Simulation summary

Within PBE, a neutral native Mg interstitial ($\mathrm{Mg_{i}}$) in ordered MgTe$_{0.5}$S$_{0.5}$ (P$\bar{4}$m2) (32-atom cell) is found to have a max. displacement of host atoms of 0.860 Å.
Within PBE, a neutral native N interstitial ($\mathrm{N_{i}}$) in Ti$_2$HfCN$_2$ (I4/mmm) (30-atom cell) is found to have a max. displacement of host atoms of 0.664 Å.
The neutral O vacancy ($\mathrm{V_{O}}$) in 2H-CuScO$_2$ (P6$_3$/mmc) (32-atom cell) was studied in PBE, where its max. displacement of host atoms equals 0.363 Å.
A neutral O interstitial in PbRu3O8 (Cmmm) (24-atom cell) was studied in PBE, where its max. displacement of host atoms equals 0.747 Å.
A neutral Ar interstitial ($\mathrm{Ar_{i}}$) in In$_2$AlP$_3$ (P3m1) (24-atom cell) was studied in r2SCAN, where its max. displacement of host atoms equals 1.516 Å.
Within PBE, a neutral Li interstitial ($\mathrm{Li_{i}}$) in BaPt$_2$S$_3$ (P4$_1$2$_1$2) (24-atom cell) is found to have a max. displacement of host atoms of 0.845 Å.
Within r2SCAN, a neutral native Co interstitial ($\mathrm{Co_{i}}$) in fcc Co (27-atom cell) is found to have a max. displacement of host atoms of 0.955 Å.
A neutral Mg interstitial in double perovskite Ba2MgWO6 (Fm-3m) (30-atom cell) was studied in PBEsol, where its max. displacement of host atoms equals 0.550 Å.
Within PBE, a neutral Te interstitial in wurtzite MgTe (P63mc) (36-atom cell) is found to have a max. displacement of host atoms of 1.507 Å.
Within PBE, a neutral H interstitial ($\mathrm{H_{i}}$) in ordered W$_{0.5}$Mo$_{0.5}$N (Pmm2) (32-atom cell) is found to have a max. displacement of host atoms of 0.181 Å.
A neutral native Ge interstitial ($\mathrm{Ge_{i}}$) in ordered Ge$_{1.5}$Si$_{1.5}$N$_4$ (P$\bar{6}$) (28-atom cell) was studied in PBEsol, where its max. displacement of host atoms equals 0.079 Å.
A neutral native Te interstitial ($\mathrm{Te_{i}}$) in Hg$_2$ZnSeTe$_2$ (Imm2) (30-atom cell) was studied in PBEsol, where its max. displacement of host atoms equals 2.887 Å.
A neutral O interstitial ($\mathrm{O_{i}}$) in hexagonal ReB$_2$ (54-atom cell) was studied in r2SCAN, where its max. displacement of host atoms equals 0.492 Å.
A neutral O vacancy in HfZrO4 (I41/a) (24-atom cell) was studied in r2SCAN, where its max. displacement of host atoms equals 0.224 Å.
Within PBE, a neutral native In interstitial ($\mathrm{In_{i}}$) in wurtzite InP (36-atom cell) is found to have a max. displacement of host atoms of 0.230 Å.
Within PBE, a neutral H interstitial ($\mathrm{H_{i}}$) in θ-Al$_2$Cu (I4/mcm) (24-atom cell) is found to have a max. displacement of host atoms of 0.292 Å.